First-principles data

Compound & Symmetry & Method & ρ$_{calc}$ [g/cc] & Energy relative to the most stable decomposition products [meV atom⁻¹] & Cohesive energy [eV atom⁻¹] & DOS at the Fermi level [per eV per atom] \\
\hline
CsMo$_3$Te$_6$ & P$\bar{1}$, no. 2 & DFT (r2SCAN) & 5.90 & 8 & 3.59 & 0.11 \\